{"formula": "the gas-phase ligand exchange NbBr5 + Al(C2H5)3 → Nb(C2H5)Br4 + Al(C2H5)2Br", "xc": "PW6B95-D3(BJ)//ωB97X-D3(BJ)", "remark": "not checked against measurements", "H(TS) − ΣH(isolated starting reactants) at 298 K for step 2 of 2 on the singlet path [kJ mol⁻¹]": -79.9}
{"formula": "the Σ67 (972)[-111] symmetric tilt grain boundary in fcc Al", "xc": "RPBE", "remark": "not checked against measurements", "separation work [J m⁻²]": 1.34}
{"formula": "isolated neutral Ne–Rh atom pair", "case": "for the lowest-energy unrestricted determinant found", "xc": "scalar-relativistic r2SCAN", "⟨S^2⟩ at 0.5 Å separation": 0.79, "⟨S^2⟩ at 0.6 Å separation": 0.79, "⟨S^2⟩ at 0.7 Å separation": 0.79, "⟨S^2⟩ at 0.8 Å separation": 0.80, "⟨S^2⟩ at 0.9 Å separation": 0.77, "⟨S^2⟩ at 1 Å separation": 0.76}
{"formula": "Ge-Sn oxidation reaction of GeF3-SnH3 (a molecular model of GeSn) with aqueous peroxyacetic acid", "case": "explicit solvation by 3 extra waters, 1 molar etchant, oxidation in more than one elementary step", "xc": "ωB97M-V/C-PCM//B3LYP-D4", "remark": "this method missed its lab check; no saddle was found, so a constrained structure stands in for it", "G(TS1) − G(separated reactants) for Sn–O formation at 25 °C [kJ mol⁻¹]": 37.9}
{"formula": "silicon", "case": "pair made of a substitutional germanium dopant and interstitial carbon, charge -1, spin 1/2, about Cs symmetry, nucleus: Si with 1 C at 1.80 Å, 2 Si at 2.32 Å and 1 Ge at 2.47 Å, 3.02 Å from the atom with the most spin", "xc": "HSE06 hybrid DFT", "Voronoi spin population of the atom [electrons]": 0.016, "s-projected spin magnetization within the atom's PAW sphere [electrons]": 0.007, "l = 1 component of the spin population in the atom's PAW sphere [electrons]": 0.004, "d contribution to the site's PAW-sphere spin magnetisation [electrons]": 0.001}
{"formula": "gaseous Mo(NtBu)F", "case": "name: (tert-butylimido)fluoromolybdenum", "xc": "r2SCAN-D4//ωB97X-D3(BJ)", "remark": "not checked against measurements", "vertical ionisation energy (VIE) [eV]": 7.96, "adiabatic IP [eV]": 7.42, "EA_vert [eV]": 0.71, "EA_ad [eV]": 0.76, "VDE (anion) [eV]": 0.77}
{"formula": "gaseous Si(NHSiMe3)⁻", "case": "triplet, anion of: (trimethylsilylamido)silicon", "xc": "r2SCAN-D4//ωB97X-D3(BJ)", "remark": "the singlet is spin-contaminated, so the true gap may differ much; a ground state's spin is unsure", "S–T gap E_singlet − E_triplet (without ZPVE) [eV]": 0.11}
{"formula": "H3PO4-facilitated splitting of the Si–N linkage of Si(NH2)F2-NHSiH3 (a molecular model of silicon nitride) by water in aqueous media", "case": "3 extra explicit H2O, [etchant] = 1 M, associative pathway", "xc": "ωB97M-V/C-PCM//B3LYP-D4", "remark": "this method missed its lab check; in ωB97M-V/SMD it lies below a neighboring minimum, so is no barrier from that side", "G(TS4) − G(separated reactants) for H transfer at 25 °C [kJ mol⁻¹]": -51.6, "Gibbs energy of the seventh transition state relative to the separated reactants (H transfer, 25 °C) [kJ/mol]": -40.4}
{"formula": "amorphous In-Ga-Zn oxide (In:Ga:Zn = 1:3:6)", "case": "O atom (bonded to 1 Ga and 2 Zn; 2.55 Å from the defect) at an O vacancy holding one H (charge -1; as H on metal; the missing O was bonded to 2 Ga and 1 Zn; nearest metals Ga at 1.8 Å, Zn at 2.0 Å, Ga at 2.4 Å, Zn at 2.5 Å and Zn at 3.1 Å)", "xc": "LAK on r2SCAN geometries", "remark": "such values missed their lab check; a learned potential made the glass; it may ionize in a larger cell; metals trap two of the electrons, and in HSE06 such forms are almost never as stable as charge +1", "¹⁷O quadrupole coupling C_Q (eQV_zz/h) [MHz]": 4.67}
{"formula": "gas-phase reaction CF3CHCHC(CF3)O → CF2CCHC(CF3)O + HF", "xc": "RPBE//PBE0-D3(BJ)", "remark": "not checked against measurements", "reaction enthalpy at 298 K [kJ mol⁻¹]": 146.6}
{"formula": "Zr2InC MAX phase", "case": "r2SCAN lattice parameters and atomic positions", "xc": "HSE06 hybrid DFT", "mean Fermi velocity vF [×10⁵ m/s]": 7.52}
{"formula": "interstitial S inside the layer in free-standing monolayer WS2 (2H) under 4% biaxial tension", "xc": "HSE06 hybrid DFT", "remark": "the same atoms are lower as another defect; an unsure charge correction; such values missed their lab check", "transition level ε(0/2−) measured from the VBM [eV]": 1.86, "transition level ε(0/2−) measured down from the CBM [eV]": -0.48, "defect level ε(0/-2) with respect to the vacuum level [eV]": -4.03}
{"formula": "post-reaction complex of the ligand exchange MoOCl3 + AlH3 → MoH(O)Cl2 + AlH2Cl in the gas phase", "case": "doublet spin state", "xc": "ωB97X-D3(BJ)", "Cl-Al MBO (additional reactant–reactant bond)": 0.73, "total Hirshfeld charge of the reactant 1 fragment [e]": -0.09, "integrated spin density on the atoms of reactant 1": 0.96}
{"formula": "gas-phase dissociative electron attachment e⁻ + MoCpF → MoF⁻ + Cp", "xc": "CCSD(T)//ωB97X-D3(BJ)", "remark": "not checked against measurements; some of this molecule's thresholds have a large triples correction; a ground state's spin is unsure", "thermodynamic threshold (T = 0 K) [eV]": 3.23}
{"formula": "Ga dangling bond (backed by three As) with added F near the interface of Al2O3 on In0.5Ga0.5As(110)", "case": "distance into In0.5Ga0.5As from interface 1: 1.1 Å (upper (110) face of In0.5Ga0.5As, Al2O3 overlayer)", "xc": "HSE06 hybrid DFT", "remark": "one site in one model; shallow levels aren't counted; a lower structure may be missing; the passivant also bonds to other atoms", "charge state stable throughout the band gap of In0.5Ga0.5As [e]": 0.00}
{"formula": "baddeleyite-type hafnia", "case": "phosphorus incorporated on the oxygen sublattice, O site surrounded by 4 Hf atoms averaging 2.20 Å away, m_tot(q = +3) = 0 μB, m_tot(q = +2) = 1 μB, q = +2 not in its ground-state configuration", "xc": "r2SCAN meta-GGA", "remark": "it has rearranged away from the named sites; one charge is never the lowest (negative U); such energies were too low in their lab check", "vertical absorption energy for exciting an electron from the defect at charge +2 to the conduction band [eV]": 2.02}
{"formula": "one Al atom on defect-free freestanding single-layer 1T-PtSe2", "xc": "HSE06+rVV10 on r2SCAN+rVV10 geometries", "remark": "not checked against measurements; may not be converged", "through-plane migration barrier across the sheet from the deepest site [eV]": 2.13}
{"formula": "amorphous Al2O3 with 7.2 OH groups/nm²", "case": "C atom (bonded to H, C and N; 2.2 Å above the adsorbate-free surface's top heavy atom) of intact adsorbed imidazole, at a coverage of 0.90/nm²", "xc": "r2SCAN ΔSCF on r2SCAN+rVV10 geometries", "remark": "not checked against measurements; one small patch, and a learned potential made the glass; the surface is metastable, as it has a lower form", "core-level C 1s binding-energy shift (relative to C bonded to H, C and N in gaseous imidazole, 1.37 and 1.37 Å from its heavy neighbours) [eV]": 0.63, "initial-state part of the C 1s shift (relative to C bonded to H, C and N in gaseous imidazole, 1.37 and 1.37 Å from its heavy neighbours) [eV]": 1.48, "final-state (screening) part of the C 1s shift (relative to C bonded to H, C and N in gaseous imidazole, 1.37 and 1.37 Å from its heavy neighbours) [eV]": -0.85}
{"formula": "bare Ir(111) slab", "case": "Cl atom (bonded to Mo, and to Ir of the surface; Cl-Mo 2.41 Å, Cl-surface Ir 2.39 Å; one of 2 alike) of intact adsorbed MoCl5, at a coverage of 0.98/nm²", "xc": "RPBE ΔSCF on r2SCAN+rVV10 geometries", "remark": "its lab check passed, but had no case like this; may be in another magnetic state", "Cl 2p3/2 BE (vs. EF, one-point calibration to experiment) [eV]": 198.33}
{"formula": "wurtzite InN", "sg": "P63mc", "case": "F on N's site", "xc": "r2SCAN with HSE06 band edges + a hydrogenic model with r2SCAN's band mass", "remark": "an unsure finite-size correction; this method missed its lab check", "transition level ε(2+/1+) measured from the VBM [eV]": 0.66, "transition level ε(2+/1+) measured down from the CBM [eV]": 0.02, "transition level ε(1+/0) measured from the VBM [eV]": 0.67, "transition level ε(1+/0) measured down from the CBM [eV]": 0.01}
{"formula": "Sc substituting for Al at the Σ5 (310)[001] symmetric tilt grain boundary in L12 Al3Sc", "case": "0.95 solute atoms per nm²", "xc": "LAK + Landauer transport", "remark": "the same calculation in r2SCAN missed its lab check on pure metals' clean boundaries; may not be converged", "increase in resistance-area product over the clean boundary [fΩ m²]": 0.12, "specific resistance [fΩ m²]": 1.93, "mean electron reflection probability [%]": 52.7, "specific Landauer conductance (per unit area) [×10¹⁵ S/m²]": 0.2731}
{"formula": "otherwise H-covered Si(001) with a (2×1) reconstruction", "case": "reaction AsH3(g) → AsH2* + H* (dissociative adsorption) at the two atoms of one dimer (bare Ge and bare Ge), cell cross-section 2.36 nm² parallel to the surface", "xc": "transition-state theory on r2SCAN+rVV10", "remark": "this method missed its lab check on barriers", "common logarithm of the rate constant in s⁻¹ for the adsorbed reactant to cross the barrier at 800 °C": 9.8, "common logarithm of the rate constant in s⁻¹ for the adsorbed reactant to cross the barrier at 1000 °C": 10.2}
{"formula": "atomic F adsorbed on fluorinated bixbyite In2O3(111), with 10.1 F per nm²", "case": "coverage 0.56 per nm²", "xc": "rev-vdW-DF2//r2SCAN+rVV10", "remark": "not checked against measurements; the gap nearly closes, so it's sensitive to the cell and method; one of several forms of this termination; a bond of the surface opens", "E_slab+ads − E_slab − E_ads,free [eV]": -1.99, "ΔE_ads relative to ½ F2(g) [eV]": -0.81}
{"formula": "dissociation of adsorbed Al(CH3)I2 into Al(CH3)I* and I* on Al-terminated θ-CuAl2(001)", "xc": "rev-vdW-DF2", "dTS(Al-I), breaking bond [Å]": 3.50, "imaginary frequency of the transition state (magnitude, rigid slab) [1/cm]": 60, "net charge on the adsorbate at the saddle point (Bader partitioning) [e]": -1.16, "zero-point energy contribution to the forward activation barrier [eV]": -0.02}
{"formula": "the reaction SiI3* → SiI2* + I* on Si-terminated TaSi2(10-12)", "xc": "harmonic transition-state theory on optB88-vdW//rev-vdW-DF2", "remark": "the same calculation in rev-vdW-DF2 missed its lab check on barriers", "log10 of the forward rate constant in s⁻¹ at 200 °C": 11.8, "log10 of the forward rate constant in s⁻¹ at 300 °C": 11.9, "log10 of the forward rate constant in s⁻¹ at 400 °C": 12.0}
{"formula": "aqueous Hf(OH)3-OHf(OH)3 + H2SO4 reaction (Hf–O cleavage, HfO2 cluster model)", "case": "microsolvated by 3 additional H2O, c(preassociated etchant) = 1 mol/L, entering ligand first adds to the metal center", "xc": "LC-ωPBE-D3(BJ)/SMD//B3LYP-D4", "remark": "this method missed its lab check; includes the metal's uptake of water; the metal may hold too few waters; forms with a further bridge, which can be much lower, were left out", "Gibbs free energy of the reactant complex relative to the separated reactants at 25 °C [kJ mol⁻¹]": -141.8, "G(TS1) − G(separated reactants) for Hf–O formation at 25 °C [kJ mol⁻¹]": -119.0, "free-energy difference at 25 °C (first intermediate, with the bond intact and a non-water entering group attached to the metal, minus separated reactants) [kJ mol⁻¹]": -181.2, "ΔG of the second intermediate vs. separated reactants (bond intact, new ligand other than H2O on the metal, 25 °C) [kJ mol⁻¹]": -130.5, "Gibbs energy ΔG of the Hf–O bond-breaking transition state TS3 at 25 °C referenced to infinitely separated reactants [kJ mol⁻¹]": -123.1, "ΔG(separated reactants → product complex) at 25 °C [kJ mol⁻¹]": -161.1}
{"formula": "substrate-free Hf0.5Zr0.5O2 film 10 cation layers thick, cut parallel to the (011) plane of the monoclinic P21/c crystal", "case": "clean surfaces, Hf and Zr occupying alternate lattice planes", "xc": "r2SCAN+rVV10", "remark": "not checked against measurements", "surface stress σs parallel to the 5.11 Å side of the cell (+ tensile, − compressive) [N/m]": -1.48, "surface stress τ transverse to the 5.11 Å unit-cell edge (τ > 0 tensile) [N/m]": 2.08, "magnitude of the surface shear stress along the 5.11 Å cell edge [N/m]": 0.26}
{"formula": "gas-phase dissociation CF3C≡CF → CF3CC + F", "case": "parent molecule: tetrafluoropropyne", "xc": "CCSD(T)//ωB97X-D3(BJ)", "remark": "not checked against measurements", "bond dissociation energy at 0 K [eV]": 5.59}
{"formula": "interstitial oxygen in amorphous InGaZnO4 quenched at 270 K/ps", "case": "charge -1, with O bonded to Ga at 2.05 Å, In at 2.24 Å, Ga at 2.29 Å, In at 2.40 Å", "xc": "r2SCAN meta-GGA", "remark": "a learned potential made the glass", "Bader partial charge on that oxygen [e]": -1.03}
{"formula": "Ag at the (10-12)[1-210] symmetric tilt grain boundary of hcp Ru", "case": "area per solute atom of 0.69 nm²", "xc": "RPBE", "remark": "only its sign in r2SCAN was checked against measurements", "solute-induced change in the work of separation per solute atom in the Rice-Wang model, lowest-energy site on either fracture surface (negative = embrittling) [eV]": -1.90}
{"formula": "bare Cu(111)", "case": "reaction C6H13S* + H2O → HexSH + OH* at a full inhibitor layer of hexanethiol (bound by HexSH → C6H13S* + ½ H2; 6.1 per nm²), 1.48 nm² cell", "xc": "optB88-vdW//r2SCAN+rVV10", "remark": "r2SCAN+rVV10 missed its lab check on layers' densities and losses; a higher saddle may lie on the way", "apparent activation energy relative to the separated reactants [eV]": 1.15, "largest barrier from any local minimum along the path [eV]": 0.76}
{"formula": "am-Ga2O3", "case": "Ga atom (bonded to 4 O; 2.41 Å from the defect) at interstitial H (charge -1; as a hydroxyl; nearest metals Ga at 2.4 Å, Ga at 2.6 Å, Ga at 2.7 Å, Ga at 2.8 Å and Ga at 2.9 Å)", "xc": "r2SCAN meta-GGA", "remark": "such values missed their lab check; a learned potential made the glass; metals trap two of the electrons, and in HSE06 such forms are almost never as stable as charge +1; includes a lasting rearrangement of the glass", "⁷¹Ga C_Q [MHz]": 19.8, "ηQ": 0.71}